First-principles data

[rev-vdW-DF2] CH2CHO on Ru(0001) (remark: this method missed its lab check): formation energy relative to CH4(g), H2O(g) and H2(g) = 1.45 eV
[optB88-vdW//rev-vdW-DF2] atomic O adsorbed on Mo(110) precovered with 4.6 O per nm², 1.75 nm² cell (remark: the same calculation in rev-vdW-DF2 missed its lab check on clean surfaces): energy of formation from H2O(g) and H2(g) = -1.73 eV
[HISS] chlorine incorporated in place of oxygen in the amorphous InGaZnO4 network, at an O site originally bonded to Ga at 1.93 Å, Zn at 1.95 Å, Ga at 1.97 Å, Fermi level at the conduction band minimum, against ½Cl2 and ½O2 (remark: a learned potential made the glass; not checked against measurements; one site in one model): E_form, charge state +1 = 1.07 eV